DFT results

InS [Pnnm] (+0.5% biaxial strain in the (001) plane) was studied in r²SCAN, where its distance from sulfur to the furthest atom in its first coordination sphere equals 2.558 Å and its lattice strain perpendicular to the (001) planes equals -0.157 %.
Within r2SCAN+D3(BJ), HfZrS₂Te₂ [Cm] (under biaxial strain of -1% in the (100) plane) is found to have a distance from sulfur to the furthest atom in its first coordination sphere of 2.557 Å and a lattice strain perpendicular to the (100) planes of 0.497 %.
Within r²SCAN, ordered In₀.₅Ga₀.₅S [Pmn2₁] (ε_[010] = -1.6%, uniaxial) is found to have a distance from sulfur to the furthest atom in its first coordination sphere of 2.529 Å and an avg. transverse strain εT of 1.323 %.
Within HSE06+D3, C₃S₂ [Cmce] (pressurized to 1 GPa) is found to have a distance from sulfur to the furthest atom in its first coordination sphere of 1.541 Å and a volume change of -12.88 %.
Zr₂TiSSe₅ [Cm] (pressurized to 0.5 GPa) was studied in r2SCAN+D3(BJ), where its distance from sulfur to the furthest atom in its first coordination sphere equals 2.542 Å and its volume change equals -1.527 %.
ordered Hf₀.₅Zr₀.₅S₂ [C2/m] (ε_[010] = -3%, uniaxial) was studied in r2SCAN+D3(BJ), where its distance from sulfur to the furthest atom in its first coordination sphere equals 2.571 Å and its avg. transverse strain εT equals 0.598 %.
Within r²SCAN, MgCu₂SiS₂Se₂ [Fmm2] is found to have a distance from sulfur to the furthest atom in its first coordination sphere of 2.482 Å.
the rubidium palladium sulfide Rb₂PdS₂ [Immm] (ε_[100] = -0.5%, uniaxial) was studied in r²SCAN, where its distance from sulfur to the furthest atom in its first coordination sphere equals 2.386 Å and its avg. transverse strain εT equals 0.134 %.
S [Cmme] (pressurized to 2 GPa) was studied in HSE06+D3, where its distance from sulfur to the furthest atom in its first coordination sphere equals 1.857 Å and its volume change equals -15.42 %.
the titanium tin platinum sulfide TiSnPtS₆ [R3] (+2.4% biaxial (0001) strain at constant perpendicular cell length) was studied in r2SCAN+D3(BJ) (remark: doubtful: the cells may differ in a second way, such as a distortion that only some of them made, so their differences needn't come from the stated change), where its distance from sulfur to the furthest atom in its first coordination sphere equals 2.609 Å.
Cd₂Zn₃S₂Se₃ [Imm2] was studied in r²SCAN, where its distance from sulfur to the furthest atom in its first coordination sphere equals 2.538 Å.
Within PBEsol, MnP-type VS (under biaxial strain of +0.5% in the (001) plane) is found to have a distance from sulfur to the furthest atom in its first coordination sphere of 2.467 Å and a lattice strain perpendicular to the (001) planes of -0.442 %.
Cd₂Zn₄SeS₅ [P1] (ε_[001] = +1%, uniaxial) was studied in r²SCAN, where its distance from sulfur to the furthest atom in its first coordination sphere equals 2.550 Å and its avg. transverse strain εT equals -0.321 %.
ordered In₁.₅Al₀.₅S₃ [Cm] (pressurized to 4 GPa) was studied in HSE06+D3, where its distance from sulfur to the furthest atom in its first coordination sphere equals 2.849 Å and its volume change equals -9.125 %.
the barium sulfide BaS₂ [Immm] was studied in HSE06, where its distance from sulfur to the furthest atom in its first coordination sphere equals 2.091 Å.
Within r²SCAN, Mg₃SSe₂ [Immm] (pressurized to 2.5 GPa) is found to have a distance from sulfur to the furthest atom in its first coordination sphere of 2.661 Å and a volume change of -3.232 %.
Cs₂P₂SO₅ [Imm2] (under biaxial strain of +1% in the (001) plane) was studied in r²SCAN, where its distance from sulfur to the furthest atom in its first coordination sphere equals 2.139 Å and its lattice strain perpendicular to the (001) planes equals -0.647 %.
orthorhombic GeS [Pnma] was studied in r2SCAN+rVV10, where its distance from sulfur to the furthest atom in its first coordination sphere equals 2.439 Å.
Within r2SCAN+D3(BJ), the titanium sulfide TiS₃ [Cmcm] is found to have a distance from sulfur to the furthest atom in its first coordination sphere of 2.643 Å.
SnPtS₂TeSe [C2/m] (ε_[010] = -2.4%, uniaxial) was studied in r2SCAN+D3(BJ), where its distance from sulfur to the furthest atom in its first coordination sphere equals 2.600 Å and its avg. transverse strain εT equals 1.055 %.
Cd₄HgS₄Te [Imm2] (under biaxial strain of +1% in the (001) plane) was studied in HSE06, where its distance from sulfur to the furthest atom in its first coordination sphere equals 2.584 Å and its lattice strain perpendicular to the (001) planes equals -1.462 %.
Within r²SCAN, RbHS [P21/m] (+1.5% biaxial strain in the (010) plane) is found to have a distance from sulfur to the furthest atom in its first coordination sphere of 1.345 Å.
enargite-type Cu₃PS₄ (under biaxial strain of -0.8% in the (001) plane) was studied in r²SCAN, where its distance from sulfur to the furthest atom in its first coordination sphere equals 2.310 Å and its lattice strain perpendicular to the (001) planes equals 0.468 %.
Pb₂Hg₄Se₃S₃ [P1] was studied in r²SCAN, where its distance from sulfur to the furthest atom in its first coordination sphere equals 3.042 Å.
Within r²SCAN, ordered ZnS₀.₂₅Se₀.₇₅ [Cm] (under biaxial strain of -0.5% in the (001) plane) is found to have a distance from sulfur to the furthest atom in its first coordination sphere of 2.366 Å and a lattice strain perpendicular to the (001) planes of 0.488 %.
anhydrite (CaSO₄) [Cmcm] (ε_[100] = -1.6%, uniaxial) was studied in r²SCAN, where its distance from sulfur to the furthest atom in its first coordination sphere equals 1.479 Å and its avg. transverse strain εT equals 0.233 %.
InGaS₂Se [Cmc2₁] was studied in r2SCAN+D3(BJ), where its distance from sulfur to the furthest atom in its first coordination sphere equals 2.708 Å.
Within HSE06, In₂BiSbS₆ [Pmn2₁] (under biaxial strain of +1.5% in the (100) plane) is found to have a distance from sulfur to the furthest atom in its first coordination sphere of 3.184 Å and a lattice strain perpendicular to the (100) planes of -0.493 %.
Within r²SCAN, GaPOS₃ [P1] (ε_[001] = +2.4%, uniaxial) is found to have a distance from sulfur to the furthest atom in its first coordination sphere of 2.289 Å and an avg. transverse strain εT of -0.398 %.
the iron chromium sulfide FeCr₂S₄ [C2/m] (under biaxial strain of -2.4% in the (001) plane) was studied in r²SCAN, where its distance from sulfur to the furthest atom in its first coordination sphere equals 2.413 Å and its lattice strain perpendicular to the (001) planes equals 0.979 %.
Within r²SCAN, Mg2Cd2STe3 [Cm] (-1.2% biaxial strain in the (001) plane) is found to have a distance from sulfur to the furthest atom in its first coordination sphere of 2.595 Å and a lattice strain perpendicular to the (001) planes of 1.447 %.
GeS2 [Fdd2] (+0.8% uniaxial strain along [010]) was studied in PBEsol, where its distance from sulfur to the furthest atom in its first coordination sphere equals 2.240 Å and its avg. transverse strain εT equals -0.090 %.